r2SCAN, for its lowest face run on Ti17O32 (space group I-4m2) finished: surface energy = 0.73 J m⁻², work function = 4.33 eV
DFT-r2SCAN run on BeSiN2 (space group Pca21) finished: crystal density = 3.25 g/cc, decomposition energy ΔEd (compound minus competing phases) = -142 meV/atom, cohesive energy = 5.91 eV per atom [lab value: BeSiN2 (wurtzite, P63mc): density 3.12 g/cm³ (pycnometric)]
DFT-r2SCAN run on (1 3 1) Cu2SrSi surface (space group Cmcm) finished: vacuum work function = 3.39 eV
DFT-r2SCAN run on Rb2GaO2F (space group Pna21) finished: bulk modulus K = 35 GPa
DFT-r2SCAN run on Cu2ZrP2 (space group I4/mmm) finished: volume per atom = 14.4 Å³ per atom
DFT-r2SCAN run on η-carbide-type Cu2Ti4O finished: formation energy per atom = -0.97 eV per atom
DFT-HSE06 run on ZnB2O4 (space group I-4) finished: computed minimum direct band gap = 7.41 eV
DFT-r2SCAN run on GaCu22Ca6 (space group Fm-3m), H at an interstitial site finished: difference in total cell magnetic moment (with minus without one interstitial H atom) = 0.00 μB